{"compound": "monoclinic NaPr2RuO6", "space_group": "P2_1/c", "method": "r²SCAN", "5d orbital population per Pr atom (occupied states)": 1.2, "normalized first moment of the occupied Pr 5d projected density of states about the VBM [eV]": -2.99, "4d orbital population per Ru atom (occupied states)": 5.5, "normalized first moment of the occupied Ru 4d projected density of states about the VBM [eV]": -4.11, "2p orbital population per O atom (occupied states)": 4.9, "normalized first moment of the occupied O 2p projected density of states about the VBM [eV]": -2.48}